First-principles data

- orthorhombic HfVWSi6 (Fmm2): GGA-PBEsol bulk resistivity at room temperature 23.2 μΩ-cm